DFT results

triiron boride (010) surface (Pnma, orthorhombic), thickness t = 9.8 Å by GGA-PBEsol → DOS near EF (about ±0.2 eV) 0.869 states/eV per atom, spin polarisation near the Fermi level -14.53 %, max. atomic spin moment ms 2.476 μB
Cu3Au-type Mn3Sb (111) surface, thickness t = 8.7 Å by r2SCAN+rVV10 → DOS near EF (about ±0.2 eV) 0.856 states/eV per atom, spin polarisation near the Fermi level -60.93 %, max. atomic spin moment ms 4.144 μB
CePdAl3 (I4mm), (100) surface, 4.3 Å film by MS-PBEl → DOS near EF (about ±0.2 eV) 1.564 states/eV per atom
In3AgLa2 (11-20) surface (P3m1, trigonal), thickness t = 4.9 Å by GGA-PBEsol → DOS near EF (about ±0.2 eV) 1.090 states/eV per atom
Ni7Fe2 (0001) surface (P-31m, trigonal), thickness t = 12.0 Å by BEEF-vdW → DOS near EF (about ±0.2 eV) 1.078 states/eV per atom, spin polarisation near the Fermi level -71.65 %, max. atomic spin moment ms 2.704 μB
Rh8Sn (I4/mmm), (100) surface, 8.1 Å film by GGA-PBEsol → DOS near EF (about ±0.2 eV) 1.766 states/eV per atom
B19 MoRh (Pmma) by vdW-DF3-opt2 → DOS near EF (about ±0.2 eV) 0.781 states/eV per atom, average vF 5.161 10⁵ m/s
BiAu4Pd5 (P4/mmm, tetragonal) by r²SCAN → DOS near EF (about ±0.2 eV) 0.391 states/eV per atom